When Sr2Bi2ZnTi3O12 (No. 8) is calculated with r²SCAN (remark: without LO-TO splitting), the highest optical phonon frequency at Γ is 787 cm⁻¹. When KCaLa(O2)F4 (No. 8) is calculated with GGA-PBEsol, the enthalpy of formation is -3.11 eV atom⁻¹. We ran r²SCAN on a (111)-oriented surface of Rh3In3Ge4 (No. 229) and found that its surface energy is 0.94 J m⁻². When BTe (No. 164) is calculated with HSE06+D3, the atomic volume is 19.6 Å³ per atom. When (OF2)(SF6) (No. 1) is calculated with r²SCAN+rVV10, the bulk modulus K is 10 GPa. We ran r²SCAN on Ni2Ir2Pt (No. 139) and found that its density ρ is 17.68 g/cc, its cohesive energy is 5.87 eV atom⁻¹ and its N(EF) is 1.116 per eV per atom. When Cu5GaTe4 (No. 121) is calculated with HSE, the theoretical energy band gap is 0.00 eV. When Hf4Ti2RhIr5Bi2Sb4 (No. 115) is calculated with r²SCAN, the atomic volume is 20.7 Å³ per atom. We ran GGA-PBEsol on a (11-20)-oriented surface of CdGa2O4 (No. 160) and found that its surface energy is 0.74 J m⁻². We ran Ziman's formula (on r²SCAN's electron-phonon coupling, with PBEsol's spin-orbit correction) on Ca2Th3BAs3 (No. 193) (spin-orbit: if heavy) and found that its (1/ρ)(dρ/dT) of the phonon-limited resistivity at room temperature in r2SCAN with any SOC correction is 0.363 % per K. We ran DD-RSH-CAM with spin-orbit coupling on Mg3Ga3N5 (No. 10) and found that its theoretical energy band gap is 2.87 eV. When Mg2SnSe4 (No. 62) is calculated with HSE, the theoretical lowest direct bandgap is 2.37 eV.